Computed values

1. Mo4WRu (#123), lattice parameters set to Ta4WRu values: optB88-vdW calculated energy gap 0.00 eV
2. CsGaH2 (#63): HSE06 hybrid DFT calculated energy gap 1.60 eV
3. La3NOS2 (#12): HSE06 hybrid DFT calculated energy gap 2.92 eV
4. BaCuScSe3 (#11): vdW-DF3-opt1 calculated energy gap 0.32 eV
5. NbRh3Ga2 (#123): HSEsol calculated energy gap 0.00 eV
6. CaAuCuSi2 (#119): r2SCAN meta-GGA calculated energy gap 0.00 eV
7. LiAg2Si (#225): WC calculated energy gap 0.00 eV
8. V3Re (Fm-3m): HSE06 hybrid DFT calculated energy gap 0.00 eV; vs expt.: V3Re (A15, Pm-3n): band gap = 0 eV (a metal, no gap)